At the WC level, MnFe7 in Cmmm (+0.5% (010) biaxial strain) shows a calculated energy gap of 0.00 eV.
According to PBEsol, Li4MoCrO8 in Amm2 (-0.8% uniaxial strain along [010]) has a calculated energy gap of 2.72 eV.
At the PBEsol level, SiGe7 in P-43m shows a calculated energy gap of 0.00 eV.
According to GW (G₀W₀@PBE), LaNaOS in P4/nmm has a calculated energy gap of 4.55 eV.